Calculated properties

Compound & System & Theory & Remark & log10[uptake rate on Ru(0001) / uptake rate on TiO$_{2}$] at 150 °C & log10[uptake rate on Ru(0001) / uptake rate on TiO$_{2}$] at 250 °C & log10[uptake rate on Ru(0001) / uptake rate on TiO$_{2}$] at 350 °C \\
\hline
bare Ru(0001) vs. a-TiO$_{2}$ (4.1 OH/nm²) & initial uptake of bis(ethylcyclopentadienyl)ruthenium after the inhibitor 3-hexyne (100 Pa; a layer with a one-molecule gap in each cell wherever it stays), p$_{precursor}$ = 10 Pa & transition-state theory on r2SCAN+rVV10 (no better than guessing on published processes) & this method missed its lab check on sticking probabilities; first steps on ideal surfaces, not a film's selectivity; one patch of a glass that a learned potential made; this approach missed its lab check on selectivity; uptake on Ru(0001) is rough; uptake on TiO2 is rough & 15.8 & 6.7 & 5.2 \\